* Gd$_2$ZrO$_5$ (space group C2/c): DFT-r2SCAN volume 14.1 Å³ per atom
* Ba$_7$Sr$_8$NiO$_{16}$ (space group C2/m): DFT-r2SCAN density 5.54 g/cm³, energy above competing phases 107 meV/atom, cohesive energy 5.13 eV/atom
* hcp Hf (space group P63/mmc), (11-20) surface: DFT-r2SCAN surface energy 2.01 J/m²
* Cu3VS4 (space group I-42m): r2SCAN+rVV10 formation energy -0.62 eV per atom